Simulation summary

At the r²SCAN with spin–orbit coupling level, hole-type charge carriers in beta-calcium tetraborate shows a 600 K Seebeck coefficient when doped to 1e+18 carriers per cubic centimeter of 800 uV/K, a 600 K Seebeck coefficient when doped to 1e+19 carriers per cubic centimeter of 601 uV/K, a 600 K Seebeck coefficient when doped to 1e+20 carriers per cubic centimeter of 403 uV/K and a 600 K Seebeck coefficient when doped to 1e+21 carriers per cubic centimeter of 206 uV/K.

At the HSE06 with spin–orbit coupling level, hole-type charge carriers in Ba4PdO6 (R-3c, no. 167) shows a 600 K Seebeck coefficient when doped to 1e+18 carriers per cubic centimeter of 632 uV/K, a 600 K Seebeck coefficient when doped to 1e+19 carriers per cubic centimeter of 434 uV/K, a 600 K Seebeck coefficient when doped to 1e+20 carriers per cubic centimeter of 243 uV/K and a 600 K Seebeck coefficient when doped to 1e+21 carriers per cubic centimeter of 100 uV/K.

According to HSE06 with spin–orbit coupling, hole-type charge carriers in BiCuSF2 (Cmcm, no. 63) has a 600 K Seebeck coefficient when doped to 1e+18 carriers per cubic centimeter of 624 uV/K, a 600 K Seebeck coefficient when doped to 1e+19 carriers per cubic centimeter of 428 uV/K, a 600 K Seebeck coefficient when doped to 1e+20 carriers per cubic centimeter of 249 uV/K and a 600 K Seebeck coefficient when doped to 1e+21 carriers per cubic centimeter of 141 uV/K.

At the HSE06 with spin–orbit coupling level, n-type conduction in La2Ag2O2TeSe (P4mm, no. 99) shows a 600 K Seebeck coefficient when doped to 1e+18 carriers per cubic centimeter of -429 uV/K, a 600 K Seebeck coefficient when doped to 1e+19 carriers per cubic centimeter of -237 uV/K and a 600 K Seebeck coefficient when doped to 1e+20 carriers per cubic centimeter of -86 uV/K.

According to r²SCAN with spin–orbit coupling, hole-type charge carriers in BaSrZr2O6 (Cmmm, no. 65) has a 600 K Seebeck coefficient when doped to 1e+18 carriers per cubic centimeter of 799 uV/K, a 600 K Seebeck coefficient when doped to 1e+19 carriers per cubic centimeter of 601 uV/K, a 600 K Seebeck coefficient when doped to 1e+20 carriers per cubic centimeter of 404 uV/K and a 600 K Seebeck coefficient when doped to 1e+21 carriers per cubic centimeter of 218 uV/K.

At the r²SCAN with spin–orbit coupling level, holes in Cs2NaInF6 (Fm-3m) (remark: The holes are so heavy that they may hop rather than move in bands, which the calculation assumes) shows a 600 K Seebeck coefficient when doped to 1e+18 carriers per cubic centimeter of 920 uV/K, a 600 K Seebeck coefficient when doped to 1e+19 carriers per cubic centimeter of 721 uV/K, a 600 K Seebeck coefficient when doped to 1e+20 carriers per cubic centimeter of 523 uV/K and a 600 K Seebeck coefficient when doped to 1e+21 carriers per cubic centimeter of 327 uV/K.

At the r²SCAN with spin–orbit coupling level, n-type conduction in Sr5OS4 (I4, no. 79) shows a 600 K Seebeck coefficient when doped to 1e+18 carriers per cubic centimeter of -603 uV/K, a 600 K Seebeck coefficient when doped to 1e+19 carriers per cubic centimeter of -406 uV/K, a 600 K Seebeck coefficient when doped to 1e+20 carriers per cubic centimeter of -214 uV/K and a 600 K Seebeck coefficient when doped to 1e+21 carriers per cubic centimeter of -60 uV/K.

At the HSE06 with spin–orbit coupling level, n-type conduction in Ba2ZrTiS6 (R-3m, no. 166) shows a 600 K Seebeck coefficient when doped to 1e+18 carriers per cubic centimeter of -434 uV/K, a 600 K Seebeck coefficient when doped to 1e+19 carriers per cubic centimeter of -246 uV/K and a 600 K Seebeck coefficient when doped to 1e+20 carriers per cubic centimeter of -103 uV/K.